{"formula": "clean c-TaN(100) with a distorted structure", "case": "intact adsorbed NMe3, at a coverage of 0.65/nm²", "xc": "r2SCAN on r2SCAN+rVV10 geometries", "remark": "the thin slab distorts; the surface is metastable, as it has a lower form", "post-adsorption work function φ [eV]": 2.66}
{"formula": "clean (2×2) adatom-reconstructed Si(111) surface, with rest atoms, after uptake of 15.6 F atoms/nm²", "case": "A = 1.53 nm² per surface cell", "xc": "r2SCAN+rVV10", "remark": "a rebuilt layer, which a real surface needn't reach; from a provisional projection", "mean Si–Si back-bond ICOHP before modification (intact bonds, lifted surface Si bonded to 3 added F) [eV]": -5.29, "avg. ICOHP, intact back bonds to Si (modified surface, lifted surface Si bonded to 3 added F) [eV]": -6.47}
{"formula": "initially adsorbate-free hexagonal La2O3(0001) bearing 5.8 adsorbed HBr per nm²", "case": "reaction HBr(g) → HBr(surface, split or whole), A = 1.20 nm² per surface cell", "xc": "r2SCAN+rVV10", "remark": "not checked against measurements; a rebuilt layer, which a real surface needn't reach", "average ΔE of reaction over the coverage range from zero to the present coverage [eV]": -2.30, "mean energy of reaction for raising the coverage from 3.3 per nm² to this value [eV]": -2.06}
{"formula": "amorphous In-Ga-Zn oxide (In:Ga:Zn = 3:2:1)", "case": "O atom (bonded to 3 In and 1 Zn; 3.16 Å from the defect) at interstitial H (charge -1; as H on metal; nearest metals In at 1.8 Å, Zn at 2.1 Å, Ga at 2.7 Å, Zn at 3.1 Å and Ga at 3.5 Å)", "xc": "LAK on r2SCAN geometries", "remark": "such values missed their lab check; a learned potential made the glass; usually not the lowest form at this charge", "¹⁷O quadrupole coupling constant (C_Q) [MHz]": 2.11}
{"formula": "TaC", "sg": "Fm-3m", "case": "Sn migration by the vacancy mechanism, on C's site, paired with a vacancy of C, rich limits set by the pure elements or spontaneous vacancies, ignoring other compounds", "xc": "PBEsol on r2SCAN geometries", "remark": "the same calculation in r2SCAN missed its lab check; diffusion in real samples may be far faster", "Ea for diffusion, equilibrium cv, Ta-rich [eV]": 3.08, "Ea for diffusion, equilibrium cv, C-rich [eV]": 3.51}
{"formula": "the reaction H2* + Cl* → HCl* + H* on Al/Rh-terminated RhAl(110) precovered with 6.9 Cl per nm²", "case": "1.01 nm² cell", "xc": "rev-vdW-DF2", "remark": "this method missed its lab check on clean surfaces' barriers; an adsorbed state may be short-lived", "activation energy of the reverse reaction from the separately adsorbed products [eV]": 0.45}
{"formula": "Al diffusion along the coincidence interface of Cu(111) with Si-terminated 3C-SiC(111)", "case": "matched at 13:9 surface cells, rotated by 13.9°, SiC strained by -1.4% and -1.4%", "xc": "PBEsol", "remark": "the same calculation in r2SCAN missed its lab check; an idealized interface", "Arrhenius activation energy for diffusion along [-101], including any point-defect formation term [eV]": 1.75, "Arrhenius activation energy for diffusion along [1-21], including any point-defect formation term [eV]": 1.75, "activation energy difference relative to bulk diffusion, along the easiest direction [eV]": -0.23, "lowest grain-boundary diffusion activation energy relative to bulk, including the segregation energy [eV]": -0.20}
{"formula": "fluorinated wurtzite ZnO(10-10), with 11.9 F per nm²", "case": "band of the symmetric Zn-F stretch of F bonded to two Zn (4 modes per cell), A_cell = 1.3 nm²", "xc": "PBEsol", "remark": "not checked against measurements", "IR band intensity per simulation cell (electric field along the surface normal) [km/mol]": 150}